Relaxed structures from a DFT study of a regular Si-O bond near the interface of HfO2/nitrided SiO2 on Si(001)

They can include metastable forms and reference structures, such as a clean host or a free molecule. Learned potentials proposed many of the starting structures, and made any amorphous part.

A reaction's end (H6Hf33N8O122Si124), relaxed in r2SCAN:
293
Lattice="10.8885 0 0 0 10.8885 0 0.129 1.8907 38.3862" pbc="T T T"
O 0.242 6.116 0.002
O 2.256 8.237 0.048
Si 6.523 1.264 0.287
Si 1.676 2.238 0.253
Si 9.964 4.991 0.348
Si 7.022 7.478 0.318
Si 9.156 9.776 0.323
Si 4.716 10.566 0.41
Si 3.85 4.452 0.503
Si 1.226 7.17 0.81
Si 2.82 0.573 1.512
Si 5.545 3.159 1.498
Si 0.06 3.272 1.634
Si 8.24 5.968 1.635
Si 5.484 8.695 1.64
Si 8.124 0.425 1.766
Si 10.771 8.756 1.76
Si 2.731 5.869 1.984
Si 6.86 4.554 2.925
Si 1.415 10.117 2.933
Si 4.125 1.897 2.982
Si 9.559 1.879 2.964
Si 9.472 7.341 3.118
Si 4.145 7.362 3.074
Si 6.803 9.956 3.139
Si 1.325 4.508 3.21
Si 0.062 0.55 4.344
Si 8.198 3.231 4.347
Si 5.428 0.505 4.386
Si 5.529 5.949 4.354
Si 2.731 8.73 4.362
Si 2.778 3.186 4.452
Si 10.862 5.964 4.452
Si 8.158 8.658 4.509
Si 6.824 1.87 5.712
Si 4.14 4.608 5.73
Si 1.387 7.344 5.736
Si 9.581 10.063 5.729
Si 1.392 1.849 5.796
Si 9.513 4.583 5.784
Si 6.821 7.283 5.825
Si 4.078 10.056 5.774
Si 8.193 0.521 7.076
Si 0.024 3.237 7.128
Si 5.478 3.231 7.092
Si 2.765 5.971 7.077
Si 5.443 8.681 7.13
Si 10.907 8.688 7.1
Si 2.734 0.498 7.165
Si 8.187 5.939 7.173
Si 4.108 1.896 8.485
Si 9.523 1.868 8.467
Si 1.407 4.619 8.461
Si 6.803 4.583 8.486
Si 4.097 7.308 8.481
Si 9.585 7.313 8.498
Si 1.355 10.02 8.486
Si 6.842 10.056 8.466
Si 5.48 0.54 9.837
Si 10.884 0.507 9.819
Si 8.184 3.253 9.822
Si 5.447 5.935 9.847
Si 2.696 8.633 9.814
Si 8.19 8.666 9.825
Si 2.754 3.276 9.851
Si 0.087 5.966 9.872
Si 1.339 1.91 11.148
Si 4.058 10.011 11.09
Si 6.804 1.969 11.209
Si 9.58 4.582 11.174
Si 6.845 7.271 11.179
Si 9.569 10 11.187
Si 4.079 4.643 11.277
Si 1.462 7.281 11.304
Si 5.354 8.586 12.424
Si 2.705 11.401 12.408
Si 8.196 11.441 12.426
Si 5.454 3.342 12.649
Si 10.909 3.253 12.586
Si 8.265 5.937 12.554
Si 0.058 8.641 12.587
Si 2.824 5.973 12.8
Si 6.699 10.085 13.53
Si 3.98 1.895 13.793
Si 9.517 1.814 13.876
Si 1.429 10.048 13.85
Si 6.874 4.715 14.043
Si 9.627 7.282 13.988
Si 1.352 4.594 14.083
Si 4.292 7.339 14.193
Si 7.815 8.513 14.725
Si 5.197 11.188 14.923
Si 8.364 3.349 15.214
Si 3.02 9.027 15.237
Si 0.186 11.517 15.176
Si 2.411 2.859 15.259
Si 6.48 6.72 15.347
Si 10.588 5.618 15.488
O 9.51 4.42 15.598
O 4.152 10.148 15.624
O 1.254 1.759 15.698
H 7.966 9.167 16.03
O 5.992 1.036 16.103
O 10.372 10.725 16.426
H 3.078 3.324 16.497
O 7.857 2.749 16.648
O 2.279 8.638 16.642
O 7.263 6.721 16.887
O 10.79 5.896 17.101
Si 7.009 1.503 17.233
O 7.991 11.156 17.566
Si 9.404 10.37 17.663
O 2.285 6.324 17.811
O 4.468 7.85 17.833
O 9.251 8.73 17.785
Si 2.836 7.831 17.945
Si 7.985 7.713 18.01
H 1.271 1.881 18.157
H 1.687 1.31 18.375
O 6.057 1.992 18.444
Si 0.88 5.729 18.39
O 6.836 8.744 18.487
O 1.422 4.209 18.776
O 4.224 3.952 18.857
O 10.077 10.97 19.014
Si 5.442 8.214 19.08
Si 5.645 3.286 19.299
O 8.307 6.71 19.294
N 2.417 8.363 19.473
Si 2.807 4.242 19.646
N 6.909 4.313 19.581
O 0.271 6.424 19.735
O 5.734 6.852 19.922
O 2.821 11.083 19.907
O 4.87 9.384 20.021
Si 7.041 5.904 20.061
O 8.392 1.891 20.307
Si 3.272 9.569 20.278
Si 9.582 11.735 20.337
O 2.815 5.555 20.557
O 2.839 2.921 20.678
O 0.084 1.673 20.904
O 5.474 2.685 20.916
O 9.798 4.218 21.091
Hf 1.821 7.284 21.212
Hf 7.746 3.522 21.445
Hf 9.762 6.327 21.494
O 9.405 10.595 21.458
O 10.787 8.259 21.612
Hf 1.931 11.519 21.6
Si 4.072 2.772 21.737
N 7.596 5.688 21.669
Si 10.61 3.022 21.871
N 2.702 9.424 21.898
O 8.342 8.204 21.968
Si 9.592 9.192 22.195
O 0.657 5.875 22.31
O 3.586 1.414 22.5
O 1.077 3.311 22.634
O 9.334 2.499 22.733
O 4.084 3.982 22.813
O 2.992 6.735 22.885
O 5.487 8.145 23.052
Hf 7.13 7.127 23.251
O 7.008 3.396 23.391
Hf 2.152 4.933 23.433
O 1.364 11.294 23.516
O 9.232 6.332 23.661
Hf 3.659 8.516 23.692
O 9.705 9.568 23.773
O 1.454 8.357 24.325
Hf 8.365 2.294 24.544
Hf 3.076 1.263 24.597
O 4.945 2.104 24.632
Hf 5.354 4.119 24.557
O 6.392 5.871 24.765
O 7.107 11.562 24.76
O 1.085 5.635 24.997
Hf 0.567 9.983 24.961
O 3.6 10.265 25.045
O 2.053 3.01 25.052
O 7.51 8.283 25.061
O 9.822 11.826 25.076
O 9.913 3.65 25.182
O 3.614 4.916 25.154
Hf 9.94 5.637 25.35
Hf 8.313 10.087 25.351
O 3.749 7.638 25.536
Hf 0.333 2.283 25.967
Hf 1.943 7.224 26.019
O 1.501 11.493 26.018
O 9.948 9.487 26.309
O 7.719 2.577 26.439
Hf 5.782 1.408 26.48
Hf 6.921 6.851 26.544
O 5.338 3.587 26.623
O 8.491 5.723 26.643
O 3.66 1.609 26.707
O 1.429 9.062 26.771
Hf 3.223 3.778 26.852
O 10.869 6.691 27.056
Hf 3.069 10.388 27.204
O 5.594 8.189 27.336
O 7.699 10.888 27.277
O 10.23 1.796 27.629
O 1.402 3.228 27.593
O 5.099 10.631 27.568
O 2.619 5.927 27.65
O 5.847 5.76 27.923
O 8.102 8.205 28.009
Hf 10.09 8.484 28.003
Hf 8.293 1.812 28.27
O 6.216 1.949 28.43
Hf 6.575 9.548 28.541
Hf 4.395 7.171 28.617
O 3.089 8.785 28.639
O 1.925 11.225 28.672
O 3.882 3.809 28.846
Hf 5.935 3.912 28.81
Hf 0.897 5.731 28.874
Hf 0.727 1.966 29.198
O 7.925 3.6 29.332
O 10.313 10.021 29.272
O 0.562 7.67 29.369
O 10.705 4.075 29.522
O 5.612 8.311 29.84
Hf 1.529 9.591 29.938
O 9.528 1.698 29.982
O 4.632 6.05 30.328
O 7.374 10.48 30.28
O 2.052 5.663 30.378
O 1.992 2.87 30.603
Hf 3.421 4.371 30.803
O 5.521 3.581 30.893
Hf 9.3 3.688 30.902
O 0.846 11.603 30.941
O 8.814 5.588 31.122
O 3.021 9.793 31.164
Hf 9.724 10.914 31.213
Hf 5.47 7.462 31.728
O 0.181 9.278 31.654
Si 6.7 10.659 31.855
N 5.548 11.949 32.062
Si 6.038 2.661 32.154
O 7.722 2.768 32.305
O 0.149 4.114 32.338
Hf 1.183 2.262 32.396
N 5.715 9.376 32.386
Si 8.468 6.387 32.49
O 9.11 7.896 32.519
N 10.113 1.728 32.596
O 6.891 6.478 32.63
O 0.546 6.679 32.601
Hf 3.998 10.464 32.65
Si 10.707 8.133 32.724
N 8.166 10.974 32.664
O 3.079 3.859 32.819
O 3.989 6.946 32.894
Si 8.585 12.482 33.29
Si 10.884 5.355 33.366
O 5.569 3.434 33.505
O 2.598 12.044 33.489
O 9.285 5.575 33.657
O 2.914 9.481 33.997
Si 4.136 3.875 34.08
O 0.305 8.647 34.174
Si 3.963 6.798 34.495
O 1.036 2.52 34.847
O 0.715 5.053 34.788
Si 1.808 8.625 34.783
O 8.274 1.891 34.871
O 4.247 5.258 34.873
Si 2.49 1.751 35.014
O 2.473 7.166 35.018
O 3.668 2.812 35.216
O 5.132 7.694 35.212
Si 0.436 3.788 35.759
O 9.736 3.713 35.971
O 1.595 9.265 36.238
Si 8.675 2.533 36.321
O 2.502 11.671 36.263
O 4.247 9.715 36.62
Si 5.133 8.355 36.685
Si 2.729 10.197 36.876
O 7.387 3.11 37.147
O 1.213 3.723 37.156
O 6.58 8.741 37.29
O 9.554 12.406 37.259
H 9.588 6.368 37.435
H 4.613 12.106 37.38
O 4.45 7.274 37.655
O 2.909 5.274 38.271
O 8.246 10.492 38.256

A reaction's end (H6Hf33N8O122Si124), relaxed in r2SCAN:
293
Lattice="10.8885 0 0 0 10.8885 0 0.129 1.8907 38.3862" pbc="T T T"
O 0.247 6.112 0.003
O 2.255 8.237 0.047
Si 6.529 1.259 0.29
Si 1.68 2.234 0.254
Si 7.027 7.473 0.321
Si 9.161 9.772 0.325
Si 9.97 4.987 0.352
Si 4.721 10.561 0.415
Si 3.856 4.447 0.505
Si 1.23 7.167 0.811
Si 2.824 0.568 1.515
Si 5.55 3.154 1.502
Si 0.066 3.268 1.637
Si 8.245 5.963 1.638
Si 5.489 8.691 1.644
Si 8.13 0.42 1.77
Si 10.775 8.752 1.764
Si 2.736 5.866 1.985
Si 6.866 4.548 2.929
Si 1.42 10.111 2.937
Si 4.13 1.891 2.986
Si 9.566 1.873 2.968
Si 9.477 7.336 3.122
Si 4.151 7.356 3.077
Si 6.809 9.951 3.144
Si 1.332 4.504 3.213
Si 0.068 0.544 4.349
Si 5.434 0.499 4.391
Si 8.204 3.225 4.351
Si 5.535 5.943 4.358
Si 2.736 8.724 4.366
Si 2.784 3.18 4.457
Si 10.867 5.958 4.455
Si 8.164 8.652 4.514
Si 6.83 1.863 5.716
Si 4.147 4.601 5.735
Si 1.394 7.337 5.74
Si 9.588 10.057 5.734
Si 1.399 1.843 5.802
Si 9.52 4.576 5.788
Si 6.827 7.276 5.831
Si 4.084 10.048 5.779
Si 8.2 0.514 7.081
Si 0.029 3.23 7.135
Si 5.485 3.224 7.097
Si 2.771 5.964 7.082
Si 0.026 8.681 7.105
Si 5.449 8.674 7.137
Si 2.741 0.49 7.172
Si 8.194 5.931 7.179
Si 4.116 1.887 8.491
Si 9.529 1.86 8.474
Si 1.413 4.613 8.466
Si 6.809 4.574 8.493
Si 4.104 7.299 8.488
Si 9.593 7.306 8.503
Si 1.362 10.011 8.493
Si 6.849 10.049 8.471
Si 5.489 0.533 9.845
Si 10.89 0.498 9.825
Si 8.189 3.244 9.832
Si 2.704 8.623 9.823
Si 8.197 8.659 9.829
Si 2.76 3.267 9.853
Si 5.452 5.925 9.855
Si 0.094 5.959 9.879
Si 4.067 10.003 11.097
Si 1.347 1.902 11.151
Si 6.812 1.958 11.224
Si 9.588 4.575 11.18
Si 6.853 7.263 11.182
Si 9.574 9.992 11.194
Si 4.083 4.63 11.284
Si 1.469 7.272 11.316
Si 5.365 8.578 12.428
Si 2.713 11.394 12.413
Si 8.208 11.431 12.442
Si 10.92 3.245 12.59
Si 8.27 5.929 12.558
Si 0.065 8.637 12.595
Si 5.453 3.328 12.663
Si 2.829 5.954 12.81
Si 6.705 10.077 13.544
Si 3.977 1.881 13.813
Si 9.538 1.807 13.886
Si 1.437 10.047 13.857
Si 6.877 4.706 14.046
Si 9.634 7.273 13.991
Si 1.359 4.572 14.1
Si 4.303 7.323 14.189
Si 7.823 8.501 14.732
Si 5.194 11.169 14.938
Si 8.366 3.338 15.211
Si 3.023 9.002 15.23
Si 0.207 11.516 15.199
Si 2.413 2.839 15.297
Si 6.488 6.71 15.354
Si 10.589 5.605 15.49
O 9.505 4.413 15.599
O 4.151 10.122 15.635
O 1.273 1.735 15.788
H 7.983 9.151 16.039
O 5.98 1.014 16.125
O 10.36 10.698 16.411
H 3.103 3.33 16.511
O 7.85 2.738 16.64
O 2.269 8.584 16.619
O 7.268 6.717 16.896
O 10.786 5.879 17.104
Si 7.004 1.498 17.241
O 7.99 11.155 17.579
Si 9.406 10.375 17.666
O 2.284 6.275 17.816
O 4.457 7.811 17.819
O 9.246 8.739 17.815
Si 2.825 7.788 17.929
Si 7.977 7.721 18.018
O 6.059 2.001 18.449
Si 0.871 5.692 18.393
O 6.814 8.748 18.471
O 1.406 4.165 18.779
O 4.212 3.949 18.855
O 10.106 11.016 18.986
Si 5.419 8.22 19.062
Si 5.64 3.299 19.295
O 8.294 6.727 19.309
N 2.396 8.338 19.447
Si 2.793 4.221 19.646
N 6.897 4.334 19.576
O 0.264 6.401 19.732
O 2.726 11.079 19.842
O 5.72 6.879 19.937
O 4.823 9.417 19.955
Si 7.023 5.922 20.069
Si 3.221 9.58 20.226
O 8.397 1.907 20.292
Si 9.592 11.756 20.318
O 2.792 5.53 20.565
O 2.84 2.898 20.675
O 0.085 1.695 20.894
O 5.477 2.701 20.913
O 9.785 4.228 21.095
Hf 1.807 7.281 21.197
Hf 7.737 3.527 21.439
O 9.418 10.597 21.419
Hf 9.748 6.334 21.493
O 10.776 8.259 21.596
Hf 1.931 11.535 21.579
Si 4.077 2.771 21.736
N 7.581 5.695 21.674
H 6.348 10.86 21.676
Si 10.604 3.033 21.869
N 2.69 9.44 21.862
O 8.333 8.218 21.961
Si 9.588 9.203 22.177
O 0.646 5.885 22.309
H 6.367 11.093 22.383
O 3.596 1.406 22.49
O 1.073 3.324 22.628
O 9.33 2.5 22.729
O 4.078 3.984 22.807
O 2.986 6.748 22.864
O 5.477 8.151 23.037
Hf 7.122 7.142 23.247
O 7.006 3.402 23.388
Hf 2.15 4.945 23.418
O 1.359 11.308 23.5
O 9.226 6.346 23.656
Hf 3.649 8.533 23.666
O 9.7 9.59 23.753
O 1.451 8.368 24.306
Hf 8.365 2.307 24.544
Hf 5.351 4.129 24.55
Hf 3.072 1.273 24.585
O 4.941 2.114 24.623
O 6.389 5.881 24.761
O 7.103 11.575 24.769
Hf 0.566 9.994 24.944
O 2.051 3.02 25.047
O 1.086 5.647 24.985
O 3.595 10.276 25.029
O 3.612 4.927 25.144
O 7.503 8.297 25.056
O 9.819 11.836 25.074
O 9.913 3.661 25.175
Hf 9.941 5.649 25.342
Hf 8.314 10.097 25.345
O 3.749 7.651 25.507
Hf 0.333 2.293 25.963
Hf 1.948 7.234 26.003
O 1.498 11.502 26.006
O 9.95 9.485 26.293
O 7.721 2.589 26.44
Hf 5.779 1.419 26.474
Hf 6.919 6.86 26.539
O 5.336 3.597 26.615
O 8.492 5.735 26.635
O 3.658 1.617 26.698
Hf 3.221 3.788 26.843
O 1.435 9.072 26.754
O 10.871 6.7 27.046
Hf 3.068 10.398 27.192
O 5.587 8.194 27.331
O 7.706 10.893 27.276
O 10.23 1.805 27.626
O 1.401 3.24 27.589
O 2.623 5.938 27.637
O 5.1 10.638 27.554
O 5.849 5.768 27.92
O 8.1 8.212 28.002
Hf 10.089 8.492 27.994
Hf 8.293 1.816 28.267
O 6.215 1.956 28.425
Hf 6.573 9.555 28.533
Hf 4.394 7.177 28.615
O 3.089 8.793 28.631
O 1.925 11.233 28.663
O 3.881 3.817 28.84
Hf 5.934 3.919 28.805
Hf 0.899 5.739 28.862
Hf 0.728 1.973 29.194
O 7.924 3.606 29.329
O 10.315 10.028 29.263
O 0.562 7.677 29.358
O 10.704 4.087 29.516
O 5.613 8.318 29.836
Hf 1.531 9.597 29.929
O 9.53 1.706 29.98
O 4.636 6.055 30.325
O 7.371 10.488 30.271
O 2.056 5.673 30.365
O 1.989 2.879 30.599
Hf 3.421 4.377 30.797
O 5.522 3.586 30.888
Hf 9.3 3.699 30.894
O 0.849 11.608 30.934
O 8.813 5.597 31.121
O 3.02 9.796 31.159
Hf 9.727 10.918 31.209
O 0.181 9.28 31.645
Hf 5.472 7.467 31.724
Si 6.7 10.665 31.847
Si 6.041 2.667 32.15
N 5.549 11.955 32.056
O 7.726 2.772 32.302
O 0.147 4.116 32.337
Hf 1.184 2.265 32.393
N 5.716 9.382 32.379
Si 8.469 6.394 32.492
O 9.113 7.902 32.52
N 10.118 1.723 32.599
O 6.892 6.486 32.632
O 0.547 6.681 32.6
Hf 3.999 10.469 32.643
Si 10.711 8.137 32.719
N 8.166 10.978 32.656
O 3.08 3.863 32.813
O 3.993 6.952 32.891
Si 8.587 12.483 33.287
Si 10.883 5.357 33.366
O 5.571 3.441 33.499
O 2.6 12.047 33.485
O 9.285 5.58 33.657
O 2.922 9.487 33.997
Si 4.138 3.879 34.075
O 0.312 8.656 34.166
Si 3.966 6.802 34.492
O 1.04 2.522 34.847
O 0.714 5.053 34.788
Si 1.813 8.63 34.778
O 8.277 1.89 34.87
O 4.247 5.261 34.868
Si 2.494 1.752 35.011
O 2.476 7.17 35.014
O 3.672 2.814 35.211
O 5.135 7.694 35.212
Si 0.439 3.788 35.759
O 9.739 3.709 35.973
O 1.597 9.269 36.235
Si 8.679 2.529 36.321
O 2.511 11.672 36.26
O 4.248 9.711 36.625
Si 5.136 8.352 36.687
Si 2.732 10.198 36.876
O 7.391 3.105 37.149
O 1.216 3.724 37.156
O 6.583 8.738 37.293
O 9.556 12.401 37.259
H 9.593 6.363 37.438
H 4.619 12.101 37.385
O 4.456 7.267 37.655
O 2.915 5.268 38.274
O 8.251 10.487 38.259

A reaction's end (H6Hf33N8O122Si124), relaxed in r2SCAN:
293
Lattice="10.8885 0 0 0 10.8885 0 0.129 1.8907 38.3862" pbc="T T T"
O 2.3 8.231 0.049
Si 1.713 2.245 0.242
Si 6.556 1.266 0.293
Si 10.006 4.985 0.328
Si 7.059 7.48 0.302
Si 9.192 9.774 0.316
Si 4.757 10.563 0.402
Si 3.888 4.451 0.486
Si 1.262 7.161 0.798
Si 2.854 0.569 1.49
Si 5.579 3.158 1.487
Si 0.102 3.273 1.622
Si 8.278 5.962 1.609
Si 5.524 8.692 1.628
Si 10.806 8.748 1.746
Si 8.162 0.418 1.76
Si 2.766 5.86 1.97
Si 9.606 1.87 2.941
Si 6.903 4.549 2.902
Si 1.454 10.108 2.909
Si 4.161 1.889 2.966
Si 9.508 7.33 3.1
Si 4.186 7.351 3.051
Si 6.843 9.947 3.131
Si 1.365 4.501 3.2
Si 0.104 0.54 4.321
Si 8.245 3.222 4.314
Si 5.571 5.941 4.329
Si 2.771 8.72 4.333
Si 5.467 0.498 4.371
Si 2.817 3.174 4.438
Si 10.899 5.954 4.436
Si 8.197 8.645 4.495
Si 6.879 1.865 5.679
Si 4.186 4.599 5.705
Si 1.432 7.335 5.708
Si 4.115 10.038 5.749
Si 9.625 10.054 5.705
Si 1.432 1.832 5.776
Si 9.551 4.564 5.76
Si 6.858 7.268 5.806
Si 8.236 0.511 7.049
Si 2.809 5.963 7.049
Si 2.773 0.477 7.141
Si 0.059 3.217 7.104
Si 5.541 3.227 7.054
Si 8.225 5.917 7.145
Si 0.068 8.681 7.07
Si 5.475 8.664 7.108
Si 4.181 1.874 8.42
Si 1.45 4.603 8.418
Si 9.629 7.298 8.444
Si 6.875 10.046 8.427
Si 9.568 1.844 8.451
Si 6.84 4.578 8.477
Si 4.134 7.293 8.47
Si 1.402 9.997 8.473
Si 5.514 0.52 9.809
Si 8.219 3.23 9.797
Si 2.84 3.256 9.758
Si 5.481 5.93 9.85
Si 0.132 5.962 9.818
Si 2.741 8.615 9.816
Si 8.224 8.643 9.757
Si 0.041 11.365 9.807
Si 1.475 1.88 11.05
Si 9.63 4.58 11.106
Si 9.586 9.942 11.143
Si 4.106 9.996 11.096
Si 6.835 1.94 11.181
Si 4.1 4.604 11.247
Si 6.884 7.3 11.155
Si 1.492 7.252 11.289
Si 0.193 3.273 12.405
Si 2.749 11.376 12.42
Si 8.235 11.398 12.372
Si 8.299 5.937 12.482
Si 5.424 8.62 12.459
Si 5.466 3.302 12.624
Si 0.057 8.585 12.567
Si 2.843 5.922 12.784
Si 9.745 1.802 13.576
Si 6.753 10.133 13.626
Si 4.016 1.866 13.838
Si 1.4 10.017 13.821
Si 6.889 4.731 13.942
Si 9.644 7.203 13.987
Si 1.357 4.538 14.076
Si 4.312 7.291 14.153
Si 7.857 8.473 14.714
Si 8.465 3.258 14.77
Si 5.161 11.147 15.047
Si 2.959 8.931 15.169
Si 0.17 11.51 15.155
Si 2.399 2.808 15.277
Si 6.489 6.7 15.331
Si 10.524 5.462 15.505
O 4.087 10.042 15.538
O 7.871 2.025 15.647
O 9.438 4.25 15.624
O 1.261 1.696 15.759
H 8.048 9.085 16.033
O 10.226 10.773 16.37
O 5.671 0.824 16.481
H 3.053 3.313 16.501
O 2.207 8.592 16.579
Si 7.029 1.552 16.917
O 7.207 6.733 16.896
O 10.726 5.718 17.122
O 6.606 2.962 17.588
O 7.921 11.299 17.646
Si 9.309 10.445 17.665
O 2.181 6.337 17.795
Si 2.734 7.841 17.925
O 4.37 7.833 17.864
O 9.138 8.802 17.861
Si 7.887 7.736 18.041
Si 0.835 5.659 18.41
O 4.247 4.241 18.496
O 6.724 8.766 18.483
Si 5.642 3.415 18.811
O 1.487 4.191 18.825
O 10.031 11.069 18.984
Si 5.331 8.261 19.097
H 5.219 2.091 19.311
O 8.163 6.692 19.311
N 2.285 8.431 19.426
Si 2.969 4.381 19.525
O 0.213 6.385 19.738
N 6.585 4.314 19.88
O 2.654 11.165 19.913
O 5.643 6.957 20.024
O 4.737 9.485 19.963
Si 6.9 5.943 20.17
Si 3.132 9.643 20.225
Si 9.531 11.786 20.335
O 8.296 1.897 20.389
O 2.879 5.693 20.446
O 3.25 3.093 20.542
H 5.817 1.605 20.936
O 10.915 1.736 20.878
O 9.726 4.242 21.123
Hf 1.788 7.283 21.171
O 9.473 10.616 21.444
Hf 7.675 3.559 21.548
Hf 9.717 6.342 21.528
O 5.719 2.282 21.627
O 10.741 8.247 21.627
N 7.561 5.748 21.738
Hf 1.791 11.492 21.65
Si 4.142 2.784 21.833
Si 10.588 3.064 21.875
N 2.616 9.451 21.87
O 8.289 8.278 21.993
Si 9.575 9.217 22.209
O 0.646 5.869 22.297
O 3.389 1.503 22.512
O 1.123 3.329 22.532
O 9.361 2.525 22.802
O 4.134 4.047 22.836
O 2.957 6.752 22.87
O 5.445 8.211 23.055
Hf 7.09 7.202 23.286
Hf 2.132 4.956 23.44
O 7.077 3.54 23.552
O 1.288 11.31 23.576
O 9.225 6.38 23.683
Hf 3.603 8.544 23.677
O 9.686 9.611 23.785
O 1.419 8.377 24.338
Hf 3.032 1.295 24.617
O 4.903 2.144 24.63
Hf 8.379 2.348 24.616
Hf 5.344 4.174 24.605
O 6.329 5.956 24.801
O 7.092 11.618 24.787
O 1.065 5.669 24.992
Hf 0.54 9.995 25.007
O 3.554 10.291 25.04
O 1.998 3.035 25.063
O 7.483 8.333 25.092
O 9.807 11.839 25.148
O 9.922 3.682 25.245
O 3.579 4.932 25.189
Hf 9.924 5.675 25.375
Hf 8.3 10.133 25.366
O 3.724 7.662 25.506
Hf 0.314 2.294 26.035
Hf 1.933 7.242 26.024
O 1.485 11.512 26.062
O 9.916 9.473 26.332
Hf 5.774 1.439 26.486
O 7.729 2.57 26.52
O 5.334 3.608 26.645
Hf 6.899 6.889 26.572
O 3.643 1.643 26.719
O 8.463 5.749 26.653
O 1.421 9.078 26.789
Hf 3.205 3.784 26.876
O 10.854 6.716 27.075
Hf 3.051 10.411 27.214
O 5.548 8.205 27.349
O 7.691 10.886 27.296
O 5.084 10.655 27.545
O 1.396 3.236 27.634
O 10.207 1.807 27.702
O 2.615 5.958 27.664
O 5.831 5.78 27.944
O 8.072 8.217 28.05
Hf 10.059 8.505 28.041
Hf 8.273 1.767 28.347
O 6.192 1.955 28.455
Hf 6.539 9.566 28.546
Hf 4.375 7.179 28.644
O 3.079 8.808 28.652
O 1.921 11.251 28.695
Hf 5.921 3.923 28.815
O 3.871 3.822 28.868
Hf 0.903 5.775 28.892
Hf 0.726 1.984 29.25
O 7.914 3.617 29.323
O 10.301 10.05 29.302
O 0.55 7.699 29.39
O 10.683 4.152 29.517
O 5.596 8.328 29.854
Hf 1.536 9.61 29.954
O 9.545 1.748 30.079
O 7.32 10.557 30.242
O 2.062 5.69 30.395
O 4.63 6.064 30.354
O 1.956 2.913 30.645
Hf 3.42 4.387 30.831
O 5.554 3.612 30.906
Hf 9.253 3.793 30.851
O 0.874 11.61 30.973
O 8.769 5.676 31.121
O 3.036 9.815 31.165
Hf 9.76 10.918 31.278
Hf 5.447 7.493 31.745
O 0.21 9.269 31.674
Si 6.682 10.701 31.834
N 5.55 11.996 32.079
Si 6.083 2.695 32.17
O 7.784 2.771 32.321
O 10.942 4.068 32.366
N 5.709 9.412 32.372
Hf 1.167 2.245 32.452
Si 8.441 6.444 32.516
O 9.111 7.938 32.55
O 0.511 6.649 32.579
N 8.146 10.977 32.648
O 6.868 6.532 32.669
Si 10.719 8.122 32.735
Hf 3.998 10.496 32.657
O 3.117 3.886 32.842
N 10.187 12.454 32.772
O 3.97 6.962 32.911
Si 8.604 12.447 33.331
Si 10.836 5.343 33.368
O 5.626 3.487 33.513
O 2.637 12.064 33.512
O 9.246 5.6 33.665
O 2.917 9.485 33.984
Si 4.185 3.902 34.093
O 0.322 8.608 34.188
Si 3.977 6.816 34.512
O 0.698 5.071 34.778
Si 1.824 8.636 34.795
O 8.242 1.868 34.897
O 1.097 2.556 34.852
O 4.274 5.28 34.895
Si 2.544 1.78 35.033
O 2.5 7.188 35.067
O 3.737 2.825 35.226
O 5.16 7.715 35.199
Si 0.451 3.803 35.755
O 9.75 3.695 35.938
O 1.601 9.321 36.228
Si 8.69 2.526 36.323
O 2.544 11.708 36.289
O 4.266 9.726 36.602
Si 5.161 8.371 36.673
Si 2.756 10.221 36.876
O 7.418 3.121 37.156
O 1.22 3.75 37.153
O 6.61 8.759 37.271
O 9.588 12.413 37.257
H 9.635 6.355 37.415
H 4.677 12.102 37.369
O 4.488 7.285 37.646
O 2.953 5.271 38.248
O 8.285 10.491 38.24
O 0.415 7.999 38.365
